Simulation summary

Crystal	Symmetry	Method	Average distance from Rb to its 13 nearest neighbors [angstrom]	Average distance from Cs to its 13 nearest neighbors [angstrom]
Cs2RbNbSe3Te	Cm	DFT (r2SCAN)	4.103	4.117